- W6Mo (I4/mmm, No. 139), (0 0 1) surface plane, slab thickness = 11.0 Å: HSE06 work function 4.0 eV
- MgAuCu2 (I4/mmm, No. 139), (1 0 0) surface plane, slab thickness = 5.8 Å: PBEsol (remark: doubtful: the k-mesh, or the interpolation on it, may be too coarse) work function 4.3 eV
- SrIr2Si2 (P4/nmm, No. 129), (1 0 0) surface plane, slab thickness = 8.3 Å: SCAN+rVV10 work function 3.9 eV
- BaYZn2Ge2, (11-20)-oriented slab, thickness ≈ 8 Å, indices referred to the ordered cell: LDA work function 3.1 eV
- CaAgCuSi2 (I-4m2, No. 119), (1 0 0) surface plane, slab thickness = 6.2 Å: AM05 work function 3.8 eV
- MnRu2Sn (Fm-3m), (110) surface, 8.7 Å film: r²SCAN (remark: not the ground state) work function 4.5 eV
- ordered WSe0.5Te1.5 (Pm, No. 6), 2D slab, layer count 2: r2SCAN+rVV10 (remark: doubtful) work function 4.5 eV
- Ta5Ru6Pt (Immm, No. 71), (0 0 1) surface plane, slab thickness = 12.7 Å: optPBE-vdW work function 4.8 eV
- Sc3SiN, (100)-oriented slab, thickness ≈ 9 Å, indices referred to the ordered cell: WC work function 2.4 eV
- Pd4Si, (101)-oriented slab, about 9 Å thick, with gold in place of the outermost palladium: HSE06 work function 4.8 eV
- Sc2Mo2C3 (C2/m, No. 12), (0 0 1) surface plane, slab thickness = 10.3 Å: r²SCAN work function 4.0 eV
- Ba2CaNbO6 (C2/m, No. 12), (0 1 0) surface plane, slab thickness = 8.9 Å: PBEsol work function 5.6 eV
- Ca2Mg5Y (I4/mmm), (100) surface, 5.3 Å film: LDA work function 3.3 eV
- VRuCoGa (P4mm, No. 99), (1 1 0) surface plane, slab thickness = 4.2 Å: PBEsol work function 4.9 eV
- Pt5In2 (Cccm, No. 66), (0 1 0) surface plane, slab thickness = 12.2 Å: r2SCAN+SOC work function 4.8 eV
- CaVGe3 (P63/mmc), (10-10) surface, 5.3 Å film: LDA work function 4.0 eV
- Y6Ga2Al (P-62m, No. 189), (10-10) surface plane, slab thickness = 13.5 Å: PBEsol work function 2.9 eV
- LaCoC (P21/c), (010) surface, 12.5 Å film: r2SCAN+rVV10 work function 2.6 eV
- Fe3Ga2 (R-3m, No. 166), (11-20) surface plane, slab thickness = 8.1 Å: vdW-DF-cx work function 4.6 eV
- Ru2Si, (010)-oriented slab, about 8 Å thick, with tungsten in place of the outermost ruthenium: r²SCAN work function 4.7 eV
- WGe2, (101) film, about 12 Å thick, with As for the outermost Ge: r²SCAN work function 4.8 eV
- Sr2Cu3Al6 (P-62m, No. 189), (10-10) surface plane, slab thickness = 6.7 Å: HSEsol+SOC (remark: doubtful) work function 3.2 eV
- Ru5Co3 (P3m1, No. 156), (11-20) surface plane, slab thickness = 4.0 Å: r²SCAN (remark: doubtful) work function 4.3 eV
- Ba4AsSe2 (Cmcm, No. 63), (0 1 0) surface plane, slab thickness = 15.1 Å: r²SCAN work function 2.4 eV
- Ta3Zn2N (P4132), (001) surface, 6.9 Å film: r2SCAN+rVV10 work function 4.1 eV
- Mo3S2Se4, substitutional arsenic impurity at the sulfur site (site 2 of 2) in a sheet, doped with 25% arsenic: r2SCAN+rVV10 (remark: doubtful) work function 5.6 eV
- La2Pd2In (P4/mbm, No. 127), (1 0 0) surface plane, slab thickness = 7.8 Å: HSE06 work function 2.7 eV
- Pt2Ni3Al5 (P4/mmm), (101) surface, 8.7 Å film: r²SCAN work function 4.2 eV
- IrRhAl4 (C2/m, No. 12), (0 1 0) surface plane, slab thickness = 5.4 Å: vdW-DF3-opt2 work function 4.9 eV
- LaRhBN (P4/nmm, No. 129), (0 0 1) surface plane, slab thickness = 7.5 Å: r²SCAN work function 1.8 eV
- SrCa2In2Ge (Cmcm, No. 63), (0 1 0) surface plane, slab thickness = 17.5 Å: r²SCAN work function 2.7 eV
- Ag2Al (P21/m, No. 11), (0 1 0) surface plane, slab thickness = 8.9 Å: HSE06 work function 4.1 eV